Computed values

α-cristobalite SiO2(101) with 4.9 single silanols per nm², reaction O-H* + Si2Cl6 + H2O → O-Si(SiCl3)Cl2* + HCl + H2O (first ligand exchange; SiCl3 = trichlorosilyl), 1.63 nm² cell / r²SCAN+rVV10 / final-state Si–O bond length (new bond) 1.60 angstrom
hydroxylated hexagonal La$_{2}$O$_{3}$(0001) (10.0 OH nm⁻²), reaction O-H* + Si2Cl6 → O-Si(SiCl3)Cl2* + HCl (first ligand exchange; SiCl3 = trichlorosilyl), 1.20 nm² cell / r²SCAN+rVV10 / bond distance of the new Si-O bond in the product state 1.56 angstrom
hydroxylated m-HfO$_{2}$(001) slab carrying 7.6 bridging OH groups per square nanometre, reaction O-H* + O-SiH3* → (O)2SiH2* + H2 (later ligand exchange; following O-H* + SiH3(NiPr2) → O-SiH3* + HNiPr2; the grafted Si is bonded to one O of the surface), 1.06 nm² cell / r²SCAN+rVV10 (remark: may be largely strain) / final-state Si–O bond length (new bond) 1.73 angstrom